Calculations on CmFePO (P4/nmm) with r2SCAN yield a N_6d(E_F) of curium in states/(eV·Cm atom) of 0.008, a N_5f(E_F) of curium in states/(eV·Cm atom) of 0.005, an orbital-resolved DOS at E_F for Fe 3d (eV⁻¹ per Fe atom) of 0.10, an orbital-resolved DOS at E_F for P 3p (eV⁻¹ per P atom) of 0.010 and an orbital-resolved DOS at E_F for O 2p (eV⁻¹ per O atom) of 0.002.

With r2SCAN, we obtain for Pd14CuTe (Amm2) an orbital-resolved DOS at E_F for Pd 4d (eV⁻¹ per Pd atom) of 1.19, an orbital-resolved DOS at E_F for Cu 3d (eV⁻¹ per Cu atom) of 0.18, an orbital-resolved DOS at E_F for Te 5s (eV⁻¹ per Te atom) of 0.090 and an orbital-resolved DOS at E_F for Te 5p (eV⁻¹ per Te atom) of 0.47.

Calculations on BaCaPd2Ga2 (P-3m1) with r2SCAN yield an orbital-resolved DOS at E_F for Ba 5d (eV⁻¹ per Ba atom) of 0.50, an orbital-resolved DOS at E_F for Ca 3d (eV⁻¹ per Ca atom) of 0.31, an orbital-resolved DOS at E_F for Pd 4d (eV⁻¹ per Pd atom) of 0.16, an orbital-resolved DOS at E_F for Ga 4s (eV⁻¹ per Ga atom) of 0.045 and an orbital-resolved DOS at E_F for Ga 4p (eV⁻¹ per Ga atom) of 0.72.

With r2SCAN+U, we obtain for KNp2Cl8 (P-1) an orbital-resolved DOS at E_F for Np 6d (eV⁻¹ per Np atom) of 0.024, an orbital-resolved DOS at E_F for Np 5f (eV⁻¹ per Np atom) of 2.10 and an orbital-resolved DOS at E_F for Cl 3p (eV⁻¹ per Cl atom) of 0.048.

Calculations on Fe3Rh (Immm) with r2SCAN yield an orbital-resolved DOS at E_F for Fe 3d (eV⁻¹ per Fe atom) of 0.34 and an orbital-resolved DOS at E_F for Rh 4d (eV⁻¹ per Rh atom) of 0.19.

Calculations on MoCr2C (Cmcm) with r2SCAN yield an orbital-resolved DOS at E_F for Mo 4d (eV⁻¹ per Mo atom) of 0.55, an orbital-resolved DOS at E_F for Cr 3d (eV⁻¹ per Cr atom) of 1.01 and an orbital-resolved DOS at E_F for C 2p (eV⁻¹ per C atom) of 0.068.

Calculations on La2RhPtZn4 (Amm2) with r2SCAN yield an orbital-resolved DOS at E_F for La 5d (eV⁻¹ per La atom) of 0.71, an orbital-resolved DOS at E_F for La 4f (eV⁻¹ per La atom) of 0.11, an orbital-resolved DOS at E_F for Rh 4d (eV⁻¹ per Rh atom) of 0.33, an orbital-resolved DOS at E_F for Pt 5d (eV⁻¹ per Pt atom) of 0.13 and an orbital-resolved DOS at E_F for Zn 3d (eV⁻¹ per Zn atom) of 0.008.

Calculations on Ba3YIn2O6 (P-3m1, No. 164) with r2SCAN yield an orbital-resolved DOS at E_F for Ba 5d (eV⁻¹ per Ba atom) of 0.19, an orbital-resolved DOS at E_F for Y 4d (eV⁻¹ per Y atom) of 0.040, an orbital-resolved DOS at E_F for In 5s (eV⁻¹ per In atom) of 0.27, an orbital-resolved DOS at E_F for In 5p (eV⁻¹ per In atom) of 0.32 and an orbital-resolved DOS at E_F for O 2p (eV⁻¹ per O atom) of 0.14.

With r2SCAN, we obtain for YNi4Zn2 (I4/mmm, No. 139) an orbital-resolved DOS at E_F for Y 4d (eV⁻¹ per Y atom) of 0.45, an orbital-resolved DOS at E_F for Ni 3d (eV⁻¹ per Ni atom) of 0.77 and an orbital-resolved DOS at E_F for Zn 3d (eV⁻¹ per Zn atom) of 0.017.

Calculations on YTaRu2 (Fm-3m, No. 225) with r2SCAN yield an orbital-resolved DOS at E_F for Y 4d (eV⁻¹ per Y atom) of 0.059, an orbital-resolved DOS at E_F for Ta 5d (eV⁻¹ per Ta atom) of 0.14 and an orbital-resolved DOS at E_F for Ru 4d (eV⁻¹ per Ru atom) of 0.15.

Calculations on TaRhCu (Ama2, No. 40) with r2SCAN yield an orbital-resolved DOS at E_F for Ta 5d (eV⁻¹ per Ta atom) of 0.64, an orbital-resolved DOS at E_F for Rh 4d (eV⁻¹ per Rh atom) of 0.31 and an orbital-resolved DOS at E_F for Cu 3d (eV⁻¹ per Cu atom) of 0.071.

Calculations on La2YFeSn (P4/mmm, No. 123) with r2SCAN yield an orbital-resolved DOS at E_F for La 5d (eV⁻¹ per La atom) of 0.53, an orbital-resolved DOS at E_F for La 4f (eV⁻¹ per La atom) of 0.12, an orbital-resolved DOS at E_F for Y 4d (eV⁻¹ per Y atom) of 0.34, an orbital-resolved DOS at E_F for Fe 3d (eV⁻¹ per Fe atom) of 0.58, an orbital-resolved DOS at E_F for Sn 5s (eV⁻¹ per Sn atom) of 0.006 and an orbital-resolved DOS at E_F for Sn 5p (eV⁻¹ per Sn atom) of 0.23.

With r2SCAN, we obtain for TiNb2Zn6 (P6/mmm) an orbital-resolved DOS at E_F for Ti 3d (eV⁻¹ per Ti atom) of 1.32, an orbital-resolved DOS at E_F for Nb 4d (eV⁻¹ per Nb atom) of 0.91 and an orbital-resolved DOS at E_F for Zn 3d (eV⁻¹ per Zn atom) of 0.018.

Calculations on La3Ru (Cmcm) with r2SCAN yield an orbital-resolved DOS at E_F for La 5d (eV⁻¹ per La atom) of 1.09, an orbital-resolved DOS at E_F for La 4f (eV⁻¹ per La atom) of 0.12 and an orbital-resolved DOS at E_F for Ru 4d (eV⁻¹ per Ru atom) of 0.52.

Calculations on Ba4Cu (Cmce) with r2SCAN+rVV10 yield an orbital-resolved DOS at E_F for Ba 5d (eV⁻¹ per Ba atom) of 0.79 and an orbital-resolved DOS at E_F for Cu 3d (eV⁻¹ per Cu atom) of 0.047.

Calculations on Mn5Ir (Cmmm, No. 65) with r2SCAN yield an orbital-resolved DOS at E_F for Mn 3d (eV⁻¹ per Mn atom) of 0.35 and an orbital-resolved DOS at E_F for Ir 5d (eV⁻¹ per Ir atom) of 0.18.

With r2SCAN, we obtain for Mg2Pt3Zn4 (C2/m, No. 12) an orbital-resolved DOS at E_F for Pt 5d (eV⁻¹ per Pt atom) of 0.20 and an orbital-resolved DOS at E_F for Zn 3d (eV⁻¹ per Zn atom) of 0.006.

Calculations on Ba6Bi2PTe (P21/c, No. 14) with r2SCAN+rVV10 yield an orbital-resolved DOS at E_F for Ba 5d (eV⁻¹ per Ba atom) of 0.34, an orbital-resolved DOS at E_F for Bi 6s (eV⁻¹ per Bi atom) of 0.011, an orbital-resolved DOS at E_F for Bi 6p (eV⁻¹ per Bi atom) of 0.067, an orbital-resolved DOS at E_F for P 3p (eV⁻¹ per P atom) of 0.043, an orbital-resolved DOS at E_F for Te 5s (eV⁻¹ per Te atom) of 0.008 and an orbital-resolved DOS at E_F for Te 5p (eV⁻¹ per Te atom) of 0.039.

Calculations on Zr4AuGa3 (Pmm2, No. 25) with r2SCAN yield an orbital-resolved DOS at E_F for Zr 4d (eV⁻¹ per Zr atom) of 1.25, an orbital-resolved DOS at E_F for Au 5d (eV⁻¹ per Au atom) of 0.22, an orbital-resolved DOS at E_F for Ga 4s (eV⁻¹ per Ga atom) of 0.010 and an orbital-resolved DOS at E_F for Ga 4p (eV⁻¹ per Ga atom) of 0.23.

With r2SCAN, we obtain for Pd5CdSe (P4/mmm, No. 123) an orbital-resolved DOS at E_F for Pd 4d (eV⁻¹ per Pd atom) of 0.29, an orbital-resolved DOS at E_F for Cd 4d (eV⁻¹ per Cd atom) of 0.005 and an orbital-resolved DOS at E_F for Se 4p (eV⁻¹ per Se atom) of 0.48.

Calculations on AmSe2I2 (P-1, No. 2) with r2SCAN+rVV10 yield an orbital-resolved DOS at E_F for Am 6d (eV⁻¹ per Am atom) of 0.067, an orbital-resolved DOS at E_F for Am 5f (eV⁻¹ per Am atom) of 0.63, an orbital-resolved DOS at E_F for Se 4p (eV⁻¹ per Se atom) of 0.22 and an orbital-resolved DOS at E_F for I 5p (eV⁻¹ per I atom) of 0.18.

With r2SCAN, we obtain for CaY3Fe (Pm-3m) an orbital-resolved DOS at E_F for Ca 3d (eV⁻¹ per Ca atom) of 0.48, an orbital-resolved DOS at E_F for Y 4d (eV⁻¹ per Y atom) of 0.84 and an orbital-resolved DOS at E_F for Fe 3d (eV⁻¹ per Fe atom) of 0.27.

With r2SCAN, we obtain for VRh6Ga (P4/mmm, No. 123) an orbital-resolved DOS at E_F for V 3d (eV⁻¹ per V atom) of 0.59, an orbital-resolved DOS at E_F for Rh 4d (eV⁻¹ per Rh atom) of 0.76, an orbital-resolved DOS at E_F for Ga 4s (eV⁻¹ per Ga atom) of 0.11 and an orbital-resolved DOS at E_F for Ga 4p (eV⁻¹ per Ga atom) of 0.12.

Calculations on WMn3Pt12 (P4/mmm, No. 123) with r2SCAN yield an orbital-resolved DOS at E_F for W 5d (eV⁻¹ per W atom) of 1.09, an orbital-resolved DOS at E_F for Mn 3d (eV⁻¹ per Mn atom) of 0.17 and an orbital-resolved DOS at E_F for Pt 5d (eV⁻¹ per Pt atom) of 0.69.